First-principles data

Task: estimate the r²SCAN+rVV10 result for Ag3IBr2 [Imm2].
Answer: distance to the next valence band 0.00 eV